Computed values

compound & case & theory & harmonic wavenumber of the band's lowest mode [cm-1] & harmonic wavenumber of the band's highest mode [cm-1] \\
\hline
Si(111), with one H on each top Si atom & band of the Si-H stretch of SiH bonded to three Si (9 modes per cell), 1.2 nm² cell & r²SCAN+rVV10 & 2141 & 2152 \\